Fe₃Co₅ (space group No. 65) by r2SCAN -> density 8.49 g/cm^3, energy relative to competing phases 15 meV/atom, cohesive energy 4.85 eV atom⁻¹, total DOS at the Fermi energy 0.68 per eV per atom